Calculated properties

Within PBEsol, SiO2: α-quartz with 1 B and 2 N added, and 1 O and 1 Si removed, structure ef3619 is found to have an energy from the start of 0.31 eV.
SnS, doped with 10^19.2 cm⁻³ Na, grown at 670 °C with anion share 1 was studied in HSE (33% exact exchange) defect energies in mass action, where its log10 of the holes per cm³ equals 19.73, its log10 of the compensating charge per cm³ equals 15.49, its log10 of the solubility per cm³ equals 20.17 and its supersaturation equals -0.289 eV.
the InPd2Ba2 (110) surface (space group Fdd2, #43) was studied in r²SCAN, where its surface energy equals 0.61 J/m².
the Au–InP(110) junction with 1 ML of MgSe inserted at the interface was studied in r2SCAN, where its electron barrier equals 0.850 eV.
the MeNHGeMe3 precursor at a temperature of 150 °C was studied in B3LYP-D3(BJ) saddle energies with OrbMol vibrations in transition-state theory and a hole-coating simulation, where its log10 of the exposure that coats the hole, in Pa·s equals 4.50 and its log10 of the slower surface's coated share equals -10.2.
Y2B2Cl (space group P-6m2) was studied in r²SCAN, where its net magnetic moment equals 0.00 μB per atom.
TiNb4AlSn2 (space group I4/mcm) was studied in PBEsol, where its density equals 7.96 g/cm³ and its states at Fermi level equals 0.73 per eV per atom.
Within r²SCAN, the PtSi51 (110) surface (space group P1, #1) is found to have a surface energy of 1.55 J/m².